First-principles data

trigonal C1 Hf1 N2 Nb2 (space group P3m1, no. 156), under +4.5% shear between [1-100] and [0001] by GGA-PBEsol => D(E) averaged from about 0.2 eV below to about 0.2 eV above E_F 0.390 states/eV per atom, energy difference ΔE with respect to the unstrained lattice 16.07 meV per atom, shearing stress 10.28 GPa
Fe3Ni4 (space group C2/m) by GGA-PBEsol => D(E) averaged from about 0.2 eV below to about 0.2 eV above E_F 0.982 states/eV per atom, spin polarisation in the vicinity of the Fermi level -65.93 %, largest on-site spin moment 2.646 μ_B
cubic rhenium ruthenium silicide ReRu2Si (space group Fm-3m, no. 225) by GGA-PBE => D(E) averaged from about 0.2 eV below to about 0.2 eV above E_F 1.362 states/eV per atom, ⟨v_F⟩ 2.403 10⁵ m/s, spin polarisation in the vicinity of the Fermi level 35.62 %, largest on-site spin moment 0.481 μ_B
TaAg3 (space group Pm-3m), +3% uniaxial strain along [111], other dimensions held by rev-vdW-DF2 => D(E) averaged from about 0.2 eV below to about 0.2 eV above E_F 1.936 states/eV per atom